DFT results

| Crystal | System | Theory | Remark | Result |
|---|---|---|---|---|
| isolated neutral Cd–Cs atom pair | lowest-energy state found, ratio of the interatomic potential to the unscreened nuclear repulsion | scalar-relativistic r2SCAN | not checked against measurements | screening function at an interatomic distance of 0.8 Å 0.0156; screening function at an interatomic distance of 0.9 Å 0.0112; screening function at an interatomic distance of 1 Å 0.00788; screening function at an interatomic distance of 1.1 Å 0.00558; screening function at an interatomic distance of 1.2 Å 0.00400; screening function at an interatomic distance of 1.3 Å 0.00292 |
| isolated neutral N–Ti atom pair | lowest-energy state found, ratio of the interatomic potential to the unscreened nuclear repulsion | scalar-relativistic r2SCAN | not checked against measurements; r2SCAN's free Ti atom has a configuration that isn't the lowest in CCSD(T) | screening function at an interatomic distance of 0.7 Å 0.0361; screening function at an interatomic distance of 0.8 Å 0.0222; screening function at an interatomic distance of 0.9 Å 0.0132; screening function at an interatomic distance of 1 Å 0.00722; screening function at an interatomic distance of 1.1 Å 0.00326; screening function at an interatomic distance of 1.2 Å 0.000522 |